r2SCAN gives Nb5VW2 intermetallic [#139] a mean Bader basin volume V_Bader of Nb of 16.5 Å3, a mean Bader basin volume V_Bader of V of 13.7 Å3 and a mean Bader basin volume V_Bader of W of 19.9 Å3.

r2SCAN gives Sr3K2Si3O10 [#15] an electron density-of-states effective mass of 0.45 m_e, an effective conduction band density of states (300 K) of 7.5e+18 cm⁻³, an energy difference between the first and second conduction bands of 1.25 eV, a valence-band hole effective mass of 4.5 m_e, a density-of-states mass m_d* for holes of 4.8 m_e and an effective density of states in the valence band at 300 K of 2.6e+20 cm⁻³.

r2SCAN+rVV10 gives Cs8O3Br2 [C2/m] an electron effective mass at 19° from the a axis of 0.43 m_e, a b-axis electron effective mass of 0.45 m_e and an effective electron mass at 19° to the ab-plane normal of 0.51 m_e.

r2SCAN predicts that V5CrFe2 [I4/mmm] has a worst-axis ρ_0λ of 12.6 ×10⁻¹⁶ Ω m² and a current spin polarization of -24 %.

HSE06 predicts that Ac2O4 [#12] has a theoretical E_g^dir of 5.31 eV, a theoretical band gap in the presence of spin-orbit coupling of 4.97 eV and a theoretical minimum direct band gap with spin-orbit coupling of 5.24 eV.

r2SCAN predicts that MgFe6Ga6 intermetallic [#71] has a closest Fe–Fe contact distance of 2.49 Å, a NN Fe–Ga separation of 2.54 Å and a NN Mg–Ga separation of 2.66 Å.

r2SCAN gives ScPd2Sn2 [Pmmn] a principal EFG component V_zz at the Sc site of -2.18 ×10²¹ V/m², a Sc quadrupolar asymmetry parameter η_Q of 0.41, a Sc NQCC (absolute value) of 11.6 MHz and a frequency of the uppermost Sc NQR line of 2.44 MHz.

r2SCAN+rVV10 predicts that LaRb3P2S8 [#4] has an E above hull of 0.0 meV/atom, a cohesive energy of 4.05 eV atom⁻¹ and a volumetric mass density of 3.13 g/cm³.

r2SCAN predicts that Ba2AuSn3 intermetallic [#69] has a volumetric mass density of 6.77 g/cm³.

r2SCAN predicts that Ga2Si2O7 [C2/m] has a hole effective mass m_h* at 3° from [100] of 1.8 m_e, a hole eff. mass (3° from ab-plane normal) of 6.2 m_e and a hole effective mass along [010] of 7.1 m_e.

r2SCAN gives the scandium oxide Sc6O [#62] a Sc 3d electron count per atom (filled states) of 1.8, a Sc 3d-band center vs. E_F (occupied states) of -0.99 eV, an O 2p electron count per atom (filled states) of 5.0 and an O 2p-band center vs. E_F (occupied states) of -6.58 eV.

r2SCAN predicts that Heusler SnTiRu2 has a NN Ru–Sn separation of 2.71 Å and a NN Ru–Ti separation of 2.71 Å.

r2SCAN gives the magnesium palladium zinc boride Mg2Pd5ZnB2 [#127] a hyperbolic window width of 0.00 eV and a mean interband ε″ (800–2500 nm) of 45.

r2SCAN gives Ba2Au3Al [Pmm2] an intraband plasma frequency of 3.85 eV, a √⟨v_F²⟩ of 5.33 ×10⁵ m/s, an electrical resistivity times electron MFP of 19.2 ×10⁻¹⁶ Ω m², a minimum plasma energy ħω_p of 3.23 eV, a largest principal plasma frequency of 4.40 eV and a product of bulk resistivity and mean free path (ρ_0λ) along the optimal axis of 15.5 ×10⁻¹⁶ Ω m².

r2SCAN predicts that Ta3W2Cr intermetallic [#65] has a Ta 5d electron count per atom (filled states) of 4.0, a Ta 5d-band center vs. E_F (occupied states) of -2.20 eV, a W 5d electron count per atom (filled states) of 5.0, a W 5d-band center vs. E_F (occupied states) of -2.12 eV, a Cr 3d electron count per atom (filled states) of 5.1 and a Cr 3d-band center vs. E_F (occupied states) of -1.62 eV.

r2SCAN+U shifted to the HSE06 gap predicts that MgNiO2 [I41/amd] has a n_o(589 nm) of 1.99 and a refractive index n_c at 589 nm of 1.92.